DFT results

Q: What does phonons alone in r2SCAN, at 300 K give for cubic Co4AlSi6P in P-43m, cubic (spin-orbit: if heavy)?
A: The resistivity due to electron-phonon scattering at 300 K is 13.63 uOhm cm and the r2SCAN electron mean free path at 300 K, including any spin-orbit correction is 8.4 nm.

Task: estimate the phonons alone in r2SCAN, at 300 K result for Ti5Si3 in P63/mcm (spin-orbit: if heavy).
Answer: resistivity due to electron-phonon scattering at 300 K 46.14 uOhm cm and electron mean free path at 300 K 4.8 nm
Experimentally, it has a resistivity of 50 μΩ cm (hexagonal, 293 K).

Q: What does the Boltzmann equation for a metal (on r2SCAN's electron-phonon coupling, with PBEsol's spin-orbit correction) give for hexagonal TiWC2 in P6_3/mmc, hexagonal (spin-orbit: if heavy)?
A: The resistivity due to electron-phonon scattering at 300 K is 29.70 uOhm cm, the phonon-limited resistivity at 300 K along the most conductive direction (r2SCAN, with any spin-orbit correction) is 25.06 uOhm cm, the resistivity anisotropy ρ_max/ρ_min (r2SCAN, with any spin-orbit correction) is 1.88, the r2SCAN electron mean free path at 300 K, including any spin-orbit correction is 20.0 nm, the r2SCAN Drude scattering time τ of electrons at 300 K, including any SOC correction is 43.3 fs and the r2SCAN resistivity of a square wire of width 8 nm at 300 K, including any spin-orbit correction is 66.3 uOhm cm.

Q: What does phonons alone in r2SCAN, at 300 K give for NiZnAs in F-43m (spin-orbit: if heavy)?
A: The resistivity due to electron-phonon scattering at 300 K is 19.00 uOhm cm and the r2SCAN electron mean free path at 300 K, including any spin-orbit correction is 5.4 nm.

Q: What does phonons alone in PBEsol, with the spins held in order, at 300 K give for full-Heusler MnCo2As?
A: The resistivity due to electron-phonon scattering at 300 K is 12.01 uOhm cm.

Q: What does phonons alone in r2SCAN, at 300 K give for orthorhombic La3NiO in Pnma, orthorhombic (spin-orbit: if heavy)?
A: The resistivity due to electron-phonon scattering at 300 K is 167.70 uOhm cm and the electron mean free path at 300 K is 2.2 nm.

Q: What does phonons alone in r2SCAN, at 300 K give for cubic MgAg6Cd in Fm-3m, cubic (spin-orbit: if heavy)?
A: The resistivity due to electron-phonon scattering at 300 K is 3.37 uOhm cm and the r2SCAN electron mean free path at 300 K, including any spin-orbit correction is 32.5 nm.

Task: estimate the the Boltzmann equation for a metal (on r2SCAN's electron-phonon coupling, with PBEsol's spin-orbit correction) result for rhombohedral Mg2HfN2 in R-3m, rhombohedral (spin-orbit: if heavy).
Answer: resistivity due to electron-phonon scattering at 300 K 14.10 uOhm cm, phonon-limited resistivity at 300 K along the most conductive direction (r2SCAN, with any spin-orbit correction) 9.73 uOhm cm, resistivity anisotropy ρ_max/ρ_min (r2SCAN, with any spin-orbit correction) 14.21, r2SCAN electron mean free path at 300 K, including any spin-orbit correction 21.2 nm and r2SCAN Drude scattering time τ of electrons at 300 K, including any SOC correction 27.2 fs

Q: What does the Boltzmann equation for a metal (on r2SCAN's electron-phonon coupling, with PBEsol's spin-orbit correction) give for rhombohedral Li2Lu2Y4N7 in R-3m, rhombohedral (spin-orbit: if heavy)?
A: The resistivity due to electron-phonon scattering at 300 K is 63.77 uOhm cm, the phonon-limited resistivity at 300 K along the most conductive direction (r2SCAN, with any spin-orbit correction) is 46.51 uOhm cm, the resistivity anisotropy ρ_max/ρ_min (r2SCAN, with any spin-orbit correction) is 5.32, the r2SCAN electron mean free path at 300 K, including any spin-orbit correction is 7.1 nm, the r2SCAN Drude scattering time τ of electrons at 300 K, including any SOC correction is 25.7 fs and the r2SCAN resistivity of a square wire of width 8 nm at 300 K, including any spin-orbit correction is 76.1 uOhm cm.

Q: What does phonons alone in PBEsol, with the spins held in order, at 300 K give for orthorhombic CoNiPt in Imm2, orthorhombic?
A: The resistivity due to electron-phonon scattering at 300 K is 3.62 uOhm cm and the electronic mean free path ℓ (300 K, phonon scattering only) is 42.3 nm.

Q: What does the Boltzmann equation for a metal (on r2SCAN's electron-phonon coupling, with PBEsol's spin-orbit correction) give for cubic V2MoRe in Fm-3m, cubic (spin-orbit: if heavy)?
A: The resistivity due to electron-phonon scattering at 300 K is 5.64 uOhm cm, the phonon-limited resistivity at 300 K along the most conductive direction (r2SCAN, with any spin-orbit correction) is 5.64 uOhm cm, the resistivity anisotropy ρ_max/ρ_min (r2SCAN, with any spin-orbit correction) is 1.00, the r2SCAN electron mean free path at 300 K, including any spin-orbit correction is 16.3 nm, the r2SCAN Drude scattering time τ of electrons at 300 K, including any SOC correction is 19.0 fs and the r2SCAN resistivity of a square wire of width 8 nm at 300 K, including any spin-orbit correction is 17.3 uOhm cm.

Task: estimate the phonons alone in PBEsol, with the spins held in order, at 300 K result for D03-ordered Fe3Co.
Answer: resistivity due to electron-phonon scattering at 300 K 5.67 uOhm cm and electronic mean free path ℓ (300 K, phonon scattering only) 23.4 nm